First-principles data

Cu (Fm-3m), cleavage fracture on a (111) plane decorated with Bi_Cu substitutional defects, bismuth sheet concentration 18.09/nm², equivalent to 1 in each primitive planar cell, neutral supercell, split at an interlayer distance of 2.06 Å by r²SCAN+rVV10 on r²SCAN geometries (remark: not checked against measurements; the guests by themselves already part the crystal) → relaxed work of separation (both faces together) 1.495 J/m²
Cd (P63/mmc), brittle cleavage parallel to the (10-10) crystallographic plane, bulk interplanar distance at the cut d = 1.71 Å, reconstructed, in-plane cell lengths 2.96 and 11.61 Å by PBEsol on rescaled r²SCAN geometries (remark: not checked against measurements; may depend on the slab's thickness) → relaxed work of separation (both faces together, for the lowest structure found in r2SCAN) 1.293 J/m²
Mg (P63/mmc), brittle cleavage parallel to the (11-20) crystallographic plane, 5.14 Å × 10.99 Å simulation cell, separated along a stepped cut by r²SCAN+rVV10 on r²SCAN geometries (remark: not checked against measurements) → relaxed work of separation (both faces together, for the lowest structure found in r2SCAN) 1.796 J/m²
Ru (P63/mmc), cleavage fracture on a (0001) plane decorated with Pd_Ru substitutional defects, Pd areal density 3.95 nm⁻², i.e. 1 per 4 in-plane primitive cells, uncharged cell, interlayer spacing 2.13 Å at the cut by RPBE on rescaled r²SCAN geometries (remark: not checked against measurements) → relaxed work of separation (both faces together) 4.29 J/m²
CdSe (F-43m), brittle cleavage parallel to the (110) crystallographic plane, cleaved between atomic layers 2.17 Å apart, each surface terminated by both Cd and Se by r2SCAN meta-GGA (remark: not checked against measurements) → relaxed work of separation (both faces together, in the 1×1 cell) 0.730 J/m², rigid work of separation (both faces together, unrelaxed) 1.249 J/m², peak traction (in rigid separation) 8.39 GPa, opening at the peak traction 0.6 Å, rigid work of separation per broken bond 1.04 eV
Rh (Fm-3m), cleavage fracture on a (111) plane decorated with Pb_Rh substitutional defects, Pb areal density 4.0 nm⁻², i.e. 1 per 4 in-plane primitive cells, uncharged cell, interlayer spacing 2.19 Å at the cut by r²SCAN+rVV10 on r²SCAN geometries (remark: not checked against measurements; r2SCAN probably overstates the clean faces' magnetism) → relaxed work of separation (both faces together) 3.86 J/m²
NiGa (Pm-3m), cleavage on the (111) plane, cut between atomic planes 0.83 Å apart, with Ga outermost on one side and Ni on the other by r2SCAN meta-GGA (remark: not checked against measurements) → relaxed work of separation (both faces together, in the 1×1 cell) 3.16 J/m², rigid work of separation (both faces together, unrelaxed) 3.67 J/m², peak traction (in rigid separation) 21.1 GPa, opening at the peak traction 0.55 Å, rigid work of separation per broken bond 0.27 eV